Hf2Zr3N4 (space group No. 164), neutral V_Zr (3-fold site), 36-atom cell, from the pure elements
functional: MACE-MPA-0 (machine-learned potential)
defect formation energy: 2.8 eV